Within GGA-PBEsol, monoclinic As<sub>3</sub>Mn<sub>4</sub>P (space group Pm) is found to have a net spin moment of 0.77 μB per atom.
orthorhombic AgLaPbS<sub>2</sub>Se (space group Cmcm) was studied in MACE-MPA-0 (machine-learned potential), where its E<sub>f</sub> equals -1.05 eV per atom.